DFT results

crystal	symmetry	system	method	remark	substitution energy [eV]
monoclinic GaIn₂Sb₃	#8	Te at the Sb position (Te(Sb)) (next to 2 Ga and 2 In), 1 out of 15	PBE+D3	doubtful: it includes the strain energy of another functional's geometry	-0.30
CdHgZnTe3	P3m1	In substituting for Hg, under -2.4% of biaxial strain in the (0001) plane (on the ordered crystal's own axes), 1 in 4	GGA-PBEsol	-	0.32
monoclinic In₃Sc₄N₇	#12	C at the N position (C(N)) (site 3 of 4), 1 out of 14	GGA-PBE	-	3.38
Cd3Mg3SSe5	P3m1	P substituting for Se (site 2 of 5), 1 in 20	r2SCAN+D3(BJ)-ATM	-	2.27
C15 Ir₂Y	-	Cu at the Ir position (Cu(Ir)), 1 out of 16	LDA	doubtful: it includes the strain energy of another functional's geometry	0.55
rhombohedral ordered Cd₀.₅Zn₀.₅Se₀.₅Te₀.₅	#160	Ag at the Zn position (Ag(Zn)), 1 out of 7	PET-OMat-S (machine-learned potential)	-	1.16
monoclinic ordered SnS₁.₂₅Se₀.₅Te₀.₂₅	#8	I at the Se position (I(Se)), 1 out of 4	GGA-PBE	-	-0.06
KTaO3	Pm-3m	Ti substituting for Ta, 1 in 8	MACE-MPA-0 (machine-learned potential)	-	1.48
gamma-GaSe	#160	Sb at the Se position (Sb(Se)) (site 1 of 2), -1% biaxial strain in the (0001) plane, 1/14 doping	PET-OMat-S+D3(BJ) (machine-learned potential)	-	1.87
monoclinic In₆As₅Sb	#6	Se at the As position (Se(As)) (site 4 of 5), 1 out of 10	r2SCAN+rVV10	doubtful: it includes the strain energy of another functional's geometry	0.00
tetragonal ordered Hf₀.₅Ti₀.₅Ga₂	#119	Si at the Ga position (Si(Ga)) (next to 6 Ga, 2 Hf and 4 Ti), 1 out of 16	GGA-PBE	doubtful: it includes the strain energy of another functional's geometry	0.21
rhombohedral Al₅ScN₆	#146	Zn at the Sc position (Zn(Sc)), 1 out of 4	LDA	-	4.76
orthorhombic ordered W₀.₇₅Mo₀.₂₅O₃	#25	Ta at the W position (Ta(W)) (site 2 of 2), 1 out of 6	GGA-PBEsol	doubtful	-0.39
shandite-type Pb₂Rh₃Se₂	-	Al at the Pb position (Al(Pb)) (6-fold site), 1 out of 8	MACE-MPA-0 (machine-learned potential)	-	-0.40
orthorhombic Li₃AsO₄	#31	Cl at the O position (Cl(O)) (site 3 of 3), 1 out of 16	r2SCAN+rVV10	-	3.49
SnSiO4	P21	N substituting for O (site 1 of 4), 1 in 16	GGA-PBEsol	-	4.83